Simulation summary

According to DFT-r2SCAN, Ni at the (11-21)[1-100] symmetric tilt grain boundary of hcp Ru (substitutional at a Ru site 0.7 Å from the GB plane, one solute per 0.84 nm²) (remark: this method missed its lab check) has an impurity segregation energy with respect to the substitutional position in bulk Ru (negative = attractive) of -0.41 eV.